Simulation summary

HSE gives the nitrogen–chlorine complex (N_O–Cl_O) in α-alumina (space group R-3c) (charge +1, spin 1/2, about C1 symmetry, nucleus: O with 4 Al at 1.86 to 2.00 Å, 2.64 Å from the atom with the most spin) a principal ¹⁷O hyperfine value (smallest in size) of -8.56 MHz, a principal ¹⁷O hyperfine value (middle in size) of -8.58 MHz, a principal ¹⁷O hyperfine value (largest in size) of -28.8 MHz and a core-polarization part of the isotropic ¹⁷O hyperfine coupling of 5.19 MHz.

HSE predicts that the vacancy–yttrium complex (V_O–Y_Hf) in polar orthorhombic hafnium oxide (space group Pca21) (charge +2, spin 1/2, on the O site with 3 Hf at a mean 2.10 Å, about C1 symmetry, nucleus: O with 2 Hf at 2.11 to 2.13 Å, 1 O at 2.30 Å and 1 Y at 2.34 Å, with the most spin) (remark: the electron may be partly the host's own) has a principal ¹⁷O hyperfine value (smallest in size) of 34.4 MHz, a principal ¹⁷O hyperfine value (middle in size) of 35.8 MHz, a principal ¹⁷O hyperfine value (largest in size) of -240 MHz and a core-polarization part of the isotropic ¹⁷O hyperfine coupling of 78.5 MHz.

HSE gives the calcium–carbon complex (Ca_Zr–C_O) in monoclinic zirconia (space group P21/c) (charge -1, spin 1/2, on the O site with 3 Zr at a mean 2.09 Å, about C1 symmetry, nucleus: O with 1 C at 1.44 Å and 3 Zr at 2.22 to 2.25 Å, 1.44 Å from the atom with the most spin) a principal ¹⁷O hyperfine value (smallest in size) of 1.23 MHz, a principal ¹⁷O hyperfine value (middle in size) of 3.10 MHz, a principal ¹⁷O hyperfine value (largest in size) of -34.4 MHz and a core-polarization part of the isotropic ¹⁷O hyperfine coupling of 8.86 MHz.